Simulation summary

a rearranged form of fluorinated β-Ga2O3(010), with terminal F and bridging F, after adsorbing 2.9 HF per nm², 1.37 nm² cell by r2SCAN+rVV10 (remark: a rebuilt layer, which a real surface needn't reach; from a provisional projection) => bond-averaged F-Ga ICOHP for added F atoms with Ga coordination number 1 -7.12 eV, mean BO(F–Ga) by ICOBI, added F bonded to 1 Ga 0.64
rearranged OH-terminated amorphous InGaZnO4 with 0.9 OH/nm² replaced by F, 1.16 nm^2 surface supercell by r2SCAN+rVV10 (remark: from a provisional projection; one patch of a glass that a learned potential made) => bond-averaged F-Ga ICOHP for added F atoms with Ga coordination number 1 -6.61 eV, mean BO(F–Ga) by ICOBI, added F bonded to 1 Ga 0.61